Calculated properties

[DFT (r2SCAN)] vacant O site near the boundary between non-crystalline Al2O3 and non-crystalline InGaZn4O7, 0.1 Å deep in a-Al2O3, measured from interface 1 (remark: one site in one model; one charge is only metastable; a nearby site is lower; a lower state of another sort isn't counted; a lower structure may be missing; the same calculation in HSE06 missed its lab check): +2/+1 CTL referenced to the VBM of amorphous InGaZn4O7 = 2.27 eV, +2/0 CTL referenced to the VBM of amorphous InGaZn4O7 = 1.81 eV
[HISS] an O vacancy near the interface of amorphous HfO2 on amorphous InGaZn4O7, 0.9 Å into the amorphous InGaZn4O7 from interface 2, at a site bonded to 1 Hf + 1 In + 2 Zn (remark: one site in one model; a nearby site is lower; a lower state of another sort isn't counted; not converged with the cell's size; a lower structure may be missing; the same calculation in HSE06 missed its lab check): +2/+1 CTL referenced to the VBM of amorphous InGaZn4O7 = 2.06 eV